AsGa2In2P2Sb [Pmm2] (2 + 2 superlattice) was studied in MACE-MPA-0 (machine-learned potential), where its energy of formation equals -0.23 eV/atom.
CdMgSe4Zn2 [P3m1] was studied in revPBE, where its energy of formation equals -0.80 eV/atom.
Within rev-vdW-DF2, a 2D sheet of Bi2SeTe2 is found to have an energy of formation of -0.19 eV/atom.
TaWCN [P3m1] (2 + 2 superlattice) was studied in DFT (LDA), where its energy of formation equals -0.21 eV/atom.
WSiC2 [P63mc] was studied in PET-OMat-S (machine-learned potential), where its energy of formation equals 0.28 eV/atom.
Within DFT-PBEsol, Mg2O6SiSn [R3] is found to have an energy of formation of -2.46 eV/atom.
Within DFT (r2SCAN), GeHf2O8Si [I-4] is found to have an energy of formation of -3.18 eV/atom.
Ag2GeLi [Fm-3m] was studied in vdW-DF-C09 (remark: doubtful: it includes the strain energy of another functional's geometry), where its energy of formation equals -0.17 eV/atom.
AlInGa4P6 [P3m1] (2 + 2 superlattice) was studied in MACE-MPA-0 (machine-learned potential), where its energy of formation equals -0.41 eV/atom.
Within DFT-PBE, a 2D sheet of BrGeI (remark: doubtful: it includes the strain energy of another functional's geometry) is found to have an energy of formation of -0.58 eV/atom.
AlInB2Sb4 [P-4m2] (2 + 2 superlattice) was studied in DFT (r2SCAN), where its energy of formation equals 0.27 eV/atom.
Within DFT (r2SCAN), Br3Cl3Cs2W [R-3m] (2 + 2 superlattice) is found to have an energy of formation of -1.48 eV/atom.
BiO3Ru [R3c] was studied in DFT (r2SCAN), where its energy of formation equals -1.09 eV/atom.
Within revPBE, HfSTe [P3m1] (remark: doubtful: it includes the strain energy of another functional's geometry) is found to have an energy of formation of -1.13 eV/atom.
Within DFT (r2SCAN), GeKSb [P6_3mc] is found to have an energy of formation of -0.33 eV/atom.
CoFeNiPd [Pmmm] was studied in SevenNet-l3i5 (machine-learned potential), where its energy of formation equals 0.00 eV/atom.